{"compound": "Ti2Pt2InSb", "space_group": "I-42d", "system": "neutral Pt vacancy, 24-atom cell", "method": "PBEsol", "theoretical largest gap near EF [eV]": 0.365, "theoretical HOMO-LUMO gap [eV]": 0.365}
{"compound": "Ca4Zn4As3PH4", "space_group": "Cm", "method": "PET-OMat-S (machine-learned potential)", "polycrystalline shear wave velocity [km s⁻¹]": 3.097, "Debye temperature ΘD from the average sound velocity [K]": 390.0}
{"compound": "Mg4PdBi", "system": "(001) film, thickness ≈ 10 Å, indices referred to the ordered cell, Cd substituted for the outermost Mg", "method": "HISS+SOC", "theoretical energy gap [eV]": 0.00}
{"compound": "Hf2ZrS3Se3", "space_group": "No. 157", "system": "sheet, number of layers: 1", "method": "HSEsol+SOC", "remark": "doubtful", "E_vac − E_VBM [eV]": 6.26}
{"compound": "MoCo3Si4", "space_group": "R3", "system": "Ga substituting for Si (next to 6 Co, 1 Mo and 6 Si), 1 in 16", "method": "r²SCAN", "electronic DOS in a window of about ±0.4 eV centered on the Fermi energy [states/eV per atom]": 0.704}
{"compound": "ScZrN", "space_group": "No. 156", "system": "P(N), substituted fraction x = 1/9", "method": "r²SCAN+D3(BJ)-ATM", "substitution energy [eV]": 1.82}
{"compound": "SrIn8", "space_group": "No. 139", "method": "r²SCAN+D4", "remark": "doubtful: it includes the strain energy of another functional's geometry", "formation energy [eV atom⁻¹]": -0.18}
{"compound": "La2Y3SbO8I2", "space_group": "No. 107", "method": "PBEsol", "formation energy [eV atom⁻¹]": -2.96}
{"compound": "HfTiTaPd", "space_group": "No. 99", "system": "(110) face, film 9.1 angstroms in thickness", "method": "mBEEF", "electronic DOS in a window of about ±0.2 eV centered on the Fermi energy [states/eV per atom]": 1.077}
{"compound": "β-Y2NCl3", "space_group": "C2/m", "system": "I substituting for Cl (site 2 of 3), 1 in 18", "method": "SCAN+rVV10", "remark": "doubtful: it includes the strain energy of another functional's geometry", "substitution energy [eV]": 1.80}
{"compound": "TiNiAl2", "space_group": "No. 63", "system": "(001) face, film 15.6 angstroms in thickness", "method": "r²SCAN+rVV10", "surface energy [J/m^2]": 2.53}
{"compound": "Ni9GeSb2", "space_group": "No. 123", "system": "Pt(Ni) (site 4 of 4), 5.56% Pt substitution", "method": "r²SCAN", "electronic DOS in a window of about ±0.4 eV centered on the Fermi energy [states/eV per atom]": 0.677}
{"compound": "Ba2Ag4Sn3Bi", "space_group": "No. 115", "system": "neutral Ag(Sn) (5-fold site), simulation box of 30 atoms", "method": "SG4", "electronic DOS in a window of about ±0.4 eV centered on the Fermi energy [states/eV per atom]": 0.456}
{"compound": "LaPt4Ni", "space_group": "P-31m", "system": "neutral Pt vacancy (8-fold site), 36-atom cell, from the pure elements", "method": "vdW-DF-cx", "remark": "doubtful: it includes the strain energy of another functional's geometry", "ΔEf [eV]": 2.56}
{"compound": "ScS", "space_group": "No. 194", "system": "W(Sc), substituted fraction x = 1/18", "method": "PBEsol", "electronic DOS in a window of about ±0.4 eV centered on the Fermi energy [states/eV per atom]": 0.588}
{"compound": "cubic antiperovskite Ca3SnO", "system": "Te(Sn), substituted fraction x = 1/7", "method": "PBEsol+D3(BJ)", "remark": "doubtful: it includes the strain energy of another functional's geometry", "substitution energy [eV]": 0.22}
{"compound": "Na3Ba3AsSb2", "system": "(10-10) film, about 7 Å thick (on the ordered crystal's own axes), with Ca for the outermost Ba", "method": "HSE06", "theoretical energy gap [eV]": 0.57}
{"compound": "CsPdTe", "space_group": "C2/m", "system": "(010) surface, 9.1 Å film", "method": "SevenNet-0 (machine-learned potential)", "surface energy [J/m^2]": 0.42}
{"compound": "Pb3CdSSe3", "space_group": "No. 44", "system": "sheet, 2-layer stack", "method": "optB86b-vdW", "remark": "doubtful", "conduction band minimum below the vacuum level [eV]": 3.88}
{"compound": "SrCuGe", "space_group": "No. 194", "system": "(11-20) face, film 4.1 angstroms in thickness", "method": "r²SCAN", "average nearest-neighbor distance [Å]": 2.574, "geometric slab thickness excluding atomic radii [Å]": 2.044, "shortest interatomic distance [Å]": 2.264}
{"compound": "B19 TiAu", "space_group": "Pmma", "system": "(100) surface, 18.4 Å film", "method": "HSE06", "net magnetization [μB/atom]": 0.72}
{"compound": "MoMn2Al", "space_group": "No. 225", "method": "r²SCAN", "remark": "doubtful", "lattice parameter along the a axis [Å]": 6.141}
{"compound": "InGa3P2As2", "space_group": "No. 156", "method": "r²SCAN", "lattice parameter along the a axis [Å]": 3.997, "unit-cell parameter c [Å]": 13.21}
{"compound": "Rb2AcLaSe4", "space_group": "No. 10", "system": "Ba(La), substituted fraction x = 1/4", "method": "r²SCAN", "substitution energy [eV]": 2.39}
{"compound": "Ag9In4", "space_group": "No. 215", "system": "neutral Va(Ag) (site 5 of 6), simulation box of 52 atoms", "method": "r²SCAN", "average outward breathing displacement of the defect's nearest neighbours [Å]": -0.045, "maximum atomic displacement in the host lattice [Å]": 0.272}
{"compound": "Cu5SnAs", "space_group": "No. 123", "system": "Pb(As), substituted fraction x = 1/4", "method": "PBEsol", "substitution energy [eV]": 1.09}
{"compound": "Al3B2P3As2", "space_group": "R3m", "system": "neutral Al vacancy (next to 4 P), 70-atom cell, from the pure elements", "method": "r²SCAN", "remark": "doubtful", "ΔEf [eV]": 3.93}
{"compound": "FeGa3", "space_group": "No. 136", "method": "GW (G0W0 from r²SCAN)", "theoretical largest gap near EF [eV]": 0.404, "theoretical HOMO-LUMO gap [eV]": 0.404}
{"compound": "LaIr2Ga2", "space_group": "No. 129", "system": "(100) face, film 6.4 angstroms in thickness", "method": "BLYP", "electronic DOS in a window of about ±0.2 eV centered on the Fermi energy [states/eV per atom]": 0.601}
{"compound": "La2Sc2Bi2P", "space_group": "No. 139", "system": "neutral Va(La), simulation box of 35 atoms", "method": "HSE06", "electronic DOS in a window of about ±0.4 eV centered on the Fermi energy [states/eV per atom]": 0.601}
{"compound": "MoMnGaN", "space_group": "No. 164", "system": "neutral Mo(Mn), simulation box of 32 atoms", "method": "PBEsol+DMFT", "maximum dynamically screened moment of a d shell in the paramagnetic state [Bohr magnetons]": 2.083, "max. instantaneous d moment [Bohr magnetons]": 2.702}
{"compound": "In4Al4N2As5P", "space_group": "No. 8", "method": "AM05", "electronic DOS in a window of about ±0.4 eV centered on the Fermi energy [states/eV per atom]": 0.157}